DFT results

SnAu4GeSb2 (Imma, #74) (Imma-ordered, unlike-pair fraction 46%) was studied in DFT (PBEsol), where its volume equals 21.6 Å³/atom.

Within hybrid DFT (HSE06), Al3Ti4 (P6/mmm, #191) is found to have a volume of 16.1 Å³/atom.

Zn5MgSiO8 (Immm, #71) (with the lattice vectors of Zn5CdSiO8) was studied in DFT (PBEsol), where its onset of strong absorption (10 per μm) equals 3.400 eV, its reflectance at 589 nm equals 14.48 %, its refractive index at 589 nm equals 2.228, its extinction coefficient at 589 nm equals 0.014, its refractive index at 193 nm equals 2.088 and its extinction coefficient at 193 nm equals 0.699.

Within DFT (r2SCAN), BaSiV2O8 (P-3m1, #164) (remark: doubtful) is found to have a hole mass (harmonic mean over directions) of 1.843 m_e.

SnPbS3 (Cmcm, #63) was studied in DFT (LDA), where its bulk modulus equals 60 GPa.

Within DD-RSH-CAM, InNbO4 (P2/c) (+2% biaxial strain in the (001) plane, other dimensions held) is found to have a calculated band gap of 5.58 eV.

Within r2SCAN+D3(BJ), Re2Mo2S7Se (P3m1, #156) (external pressure of 0.5 GPa) is found to have a volume of 18.0 Å³/atom.

Ga3Ag7 (C2/m, #12) was studied in SevenNet-0 (machine-learned potential) (remark: without LO-TO splitting), where its top optical phonon equals 144 cm-1.